| Formula | Symmetry | Case | Theory | Remark | Result |
|---|---|---|---|---|---|
| PdSe2 | P21/c | Co substituting for Pd, 1 in 12 | LDA | doubtful: it includes the strain energy of another functional's geometry | substitutional energy -0.9 eV |
| NbVO5 | Pnma, no. 62 | Ta atom occupying a vanadium lattice site, 1 in 4 | DD-RSH-CAM | - | calculated max. energy gap near EF 4.498 eV; calculated electronic gap between occupied and empty levels 4.498 eV |
| Rb2HgGeSe4 | I-4, no. 82 | (100) face, 11.6 Å film | r²SCAN | - | E_surf 0.2 J/m^2 |
| LaFeF6 | Fm-3m, no. 225 | (001) face, 8.5 Å film | r²SCAN | - | conduction band minimum below the vacuum level 5.5 eV |
| ordered Hg0.75Zn0.25Te | I-42m, no. 121 | - | HSE06 | - | calculated max. energy gap near EF 0.390 eV; calculated electronic gap between occupied and empty levels 0.390 eV |
| Ta10Nb2Ru3 | Cm, no. 8 | - | PBEsol | - | enthalpy of formation -0.2 eV per atom |
| Ti4Ni5Ag3Al4 | P-43m, no. 215 | - | r2SCAN+rVV10 | - | volume 14 A^3/atom |
| Li3TeF | Pm-3m, no. 221 | - | WC | - | volume 15 A^3/atom |
| Ga6PSb5 | Pmm2, no. 25 | - | r²SCAN | - | lattice constant a 4.255 Å; unit-cell parameter b 12.80 Å; c 5.997 Å |
| ordered Cs2.5K0.5Bi | P-6m2, no. 187 | neutral K on the Cs site (next to 3 Bi and 6 Cs), 32-atom cell, from the pure elements | PET-OMAD-S (machine-learned potential) | - | E_form -0.1 eV |
| K2SCl4Br2 | I4/m, no. 87 | (101) face, 5.7 Å film | PBEsol+D3(BJ) | - | E_vac − E_VBM 6.5 eV |
| Ti2InN | P63/mmc | Br substituting for N, 1 in 8 | r²SCAN | - | DOS near EF (about ±0.4 eV) 0.575 states/eV per atom |
| ordered Ta2.5Nb0.5Rh | P-4m2, no. 115 | Ti atom occupying a Nb lattice site, 1 in 4 | r2SCAN+SOC | - | substitutional energy -0.3 eV |
| CuMnBiSe3 | P21/m, no. 11 | (010) face, 7.9 Å film | PBEsol | not the ground state | calculated energy band gap 0.2 eV |
| La2NSeF | C2/m, no. 12 | (110) face, 7.6 Å film | HSE06 | doubtful: the cells may differ in a second way, such as a distortion that only some of them made, so their differences needn't come from the stated change | E_vac − E_VBM 4.0 eV |
| CaNi4Sb2 | I4/mcm, no. 140 | - | PBEsol | - | lowest zone-center optical phonon frequency (negative if imaginary) 85.74 cm^-1 |